Crystal & Space group & Functional & Electronic dielectric permittivity ε$_{el}$ (r2SCAN meta-GGA) & experimental value \\
\hline
tetragonal perovskite barium titanate & - & DFT-r2SCAN & 5.34 & electronic permittivity 5.8 (from n squared) \\
monoclinic Ag$_2$SiSe$_3$ & #14 & DFT-r2SCAN & 7.06 & - \\
LaWN3 & R3c & DFT-r2SCAN & 11.62 & - \\
monoclinic rubidium trimolybdate & #15 & DFT-r2SCAN & 2.90 & - \\
rhombohedral ordered In$_{1.5}$Al$_{0.5}$O$_3$ & #148 & DFT-r2SCAN & 3.97 & - \\
KAgTeS3 & P21/c & DFT-r2SCAN & 5.41 & - \\
rhombohedral InGaAsP & #160 & DFT-r2SCAN & 11.49 & - \\
tetragonal AgZn$_2$InS$_4$ & #121 & DFT-r2SCAN & 5.99 & - \\
cubic zirconia & - & DFT-r2SCAN & 5.32 & electronic permittivity 4.8 (cubic) \\
tetragonal Ag$_2$CdSiTe$_4$ & #82 & DFT-r2SCAN & 9.08 & - \\
B1 magnesium selenide & - & DFT-r2SCAN & 5.76 & electronic permittivity 5.95 (rock-salt) \\
Ga2GeO5 & P-1 & DFT-r2SCAN & 3.68 & - \\
triclinic Ba$_3$Ge$_2$B$_6$O$_{16}$ & #2 & DFT-r2SCAN & 2.99 & - \\
rhombohedral Ra$_3$Sb$_2$O$_8$ & #166 & DFT-r2SCAN & 3.49 & - \\
27R-silicon carbide & - & DFT-r2SCAN & 6.62 & SiC (3C, F-43m): electronic permittivity 6.52 \\
MgZnO2 & P3m1 & DFT-r2SCAN & 3.44 & - \\